First-principles data

clean Ni(111) single-crystal surface, ordered monolayer of the carboxylic acid C5H10O2 (R-COOH → RCOO* + ½ H2, R = butyl), 3.85 molecules per nm², 1 per cell by rev-vdW-DF2 (remark: not checked against measurements; uncertain by about 0.2 μB) → change in the ferromagnetic slab's spin moment on coating 0.1 μB per molecule
clean Co(0001) single-crystal surface, ordered monolayer of the carboxylic acid C12H22O2 (R-COOH → RCOO* + ½ H2, R = undec-10-enyl), 4.76 molecules per nm², 1 per cell by BEEF-vdW on rev-vdW-DF2 geometries (remark: not checked against measurements; uncertain by about 0.2 μB) → change in the ferromagnetic slab's spin moment on coating 0.0 μB per molecule